Simulation summary

| Formula | Space group | Case | Theory | Remark | Result |
|---|---|---|---|---|---|
| TiCuSi2 | P4/nmm | - | DFT-HSE06 | - | bulk modulus 145 GPa |
| LiIr | P-6m2 | - | vdW-DF | - | average DOS within approximately ±0.2 eV of the Fermi level 0.713 states/eV per atom; Drude plasma energy ħω_p averaged over directions 7.035 eV; intraband plasma energy for polarisation parallel to the basal plane 8.603 eV; c-axis unscreened plasma energy 0.671 eV; (ρλ)_avg over directions 7.906 10⁻¹⁶ Ω m²; product of resistivity and electron mean free path in the ab plane 5.298 10⁻¹⁶ Ω m² |
| Ti4InAlC2 | P-6m2 | - | DFT-HSE06 | doubtful: it includes the strain energy of another functional's geometry | E_f -0.83 eV/atom |
| TiWSe2Te2 | P-6m2 | - | DFT-r2SCAN | doubtful: it includes the strain energy of another functional's geometry | E_f -0.56 eV/atom |
| In4PTe3 | Pm-3m | - | DFT-PBEsol | - | volume per atom 26.9 Å³/atom |
| Y2InSbO7 | Ama2 | - | DFT-r2SCAN | - | E_f -2.76 eV/atom |
| SrCuAg | P-6m2 | - | rSCAN | - | average DOS within approximately ±0.2 eV of the Fermi level 0.390 states/eV per atom |
| Ti5MoCo4 | P4/mmm | ε_biax = -0.75% in the (110) plane | EAM (force field) | without LO-TO splitting | highest Γ-point phonon frequency 281 cm^-1 |
| HfV3Ga2C2 | P3m1 | - | DFT-r2SCAN | - | E_f -0.62 eV/atom |
| Zr2WN3 | Immm | - | r2SCAN-L | - | E_f -1.22 eV/atom |
| ZnTiF6 | Fm-3m | +1.5% biaxial strain in the (001) plane | DFT-r2SCAN | - | volume per atom 14.9 Å³/atom |
| MgZn5Se6 | P3m1 | - | DFT-PBEsol | - | calculated lowest direct band-gap energy E_dir 1.362 eV |